Computed values

When the (10-10) surface of La3IrSn3Ge2 [P-62m] (13.2 Å film) is calculated with mBEEF (remark: doubtful: the cells may differ in a second way, such as a distortion that only some of them made, so their differences needn't come from the stated change), the density of electronic states g(E) within roughly 0.2 eV on either side of the Fermi level is 0.417 states/eV per atom. We ran r²SCAN on Ca3N [P63/mcm] and found that its cell length a is 6.596 Å and its unit-cell edge length c is 6.268 Å. When MgIr2Zn6 [R-3m] is calculated with PET-OMat-S (machine-learned potential), the G_Hill is 58.83 GPa, the Hill Young's modulus EH is 153.1 GPa, the elastic modulus C11 is 220.4 GPa, the elastic modulus C12 is 105.1 GPa, the elastic modulus C13 is 65.09 GPa and the elastic modulus C33 is 244.7 GPa. When a neutral P vacancy (next to 4 Al) in InAlPSb [R3m] (32-atom cell, from the pure elements) is calculated with MACE-MPA-0 (machine-learned potential), the formation energy is 2.97 eV. When Co4WTi [P-6m2] is calculated with GGA-PBEsol, the cell length a is 4.639 Å and the unit-cell edge length c is 7.525 Å. We ran HSE on AuLaO [R-3m] and found that its volume per atom is 21.4 Å³/atom. We ran LAK on ordered CdS0.75Se0.25 [Cm] (remark: doubtful: it includes the strain energy of another functional's geometry) and found that its enthalpy of formation is -0.90 eV atom⁻¹. When a (001) thin film of InAg5Au6 (about 12 Å thick ({110} on the underlying tetragonal axes)) is calculated with GGA-PBEsol, the cell length a is 4.133 Å, the unit-cell edge length b is 8.169 Å, the mean NN distance is 2.847 Å and the vertical distance between the top and bottom atoms is 10.29 Å. When ordered In0.2Al0.8Sb(100) surface [I-4m2] (8.8 Å film) is calculated with PET-MAD-S 1.6 (machine-learned potential), the γ_surf is 0.61 J m⁻². We ran HSE06+D3 on LiH2N [C2/c] (remark: doubtful: two programs disagree under rVV10) and found that its unit-cell edge length b is 10.27 Å. We ran HSE03 on SrCuO2 [Cmcm] (remark: doubtful: the k-points may have missed a band edge, or a crossing of bands) and found that its density of electronic states g(E) within roughly 0.4 eV on either side of the Fermi level is 0.134 states/eV per atom. When As substituting for Bi in Ca4Bi2O [I4/mmm] (1 in 10) is calculated with r²SCAN, the energy of substitution is -0.69 eV. When IrB3(11-20) surface [P-6m2] (8.7 Å film) is calculated with HSE, the density of electronic states g(E) within roughly 0.2 eV on either side of the Fermi level is 0.276 states/eV per atom. We ran r2SCAN+rVV10 on the neutral point defect V_O (site 2 of 2) in HCrO2 [Cc] (32-atom cell, from the pure elements) and found that its formation energy is 5.67 eV. When WCa2O5(001) surface [C2] (21.5 Å film) is calculated with SevenNet-0 (machine-learned potential), the γ_surf is 0.62 J m⁻². When the neutral point defect Al_Sb in ordered In0.5Al0.5As0.5Sb0.5 [Pmmn] (32-atom cell) is calculated with rVV10, the density of electronic states g(E) within roughly 0.4 eV on either side of the Fermi level is 0.391 states/eV per atom. When In3Hg2Ag3Se8 [P-4] is calculated with LDA, the computed electronic band gap is 0.00 eV. We ran HSE on cubic double perovskite TaHoBa2O6(110) surface (11.9 Å film) and found that its EA is 2.54 eV. When the point defect Hg_Au (next to 2 In, 4 Mg and 3 Y) in InAu3Y3Mg2 [Cm] (1 in 9) is calculated with SOGGA, the density of electronic states g(E) within roughly 0.4 eV on either side of the Fermi level is 0.635 states/eV per atom. When the point defect Ge_Si (next to 3 Ni and 6 Ti) in NiTiSi [P-62m] (1 in 9) is calculated with LDA, the density of electronic states g(E) within roughly 0.4 eV on either side of the Fermi level is 0.694 states/eV per atom. When the point defect Fe_Bi in Bi2Y3S [P-3m1] (1 in 8) is calculated with HSE, the density of electronic states g(E) within roughly 0.4 eV on either side of the Fermi level is 0.293 states/eV per atom. When VZrSe4(100) surface [P21] (11.1 Å film) is calculated with r²SCAN (remark: doubtful: the cells may differ in a second way, such as a distortion that only some of them made, so their differences needn't come from the stated change), the WF is 5.60 eV. When Na3Ba3PBi2 [P-62m] is calculated with MACE-MPA-0 (machine-learned potential), the enthalpy of formation is -0.74 eV atom⁻¹. When Ti5TaCo6 [Cmmm] is calculated with EAM (force field) (remark: without LO-TO splitting), the ω_max(Γ) is 303 1/cm.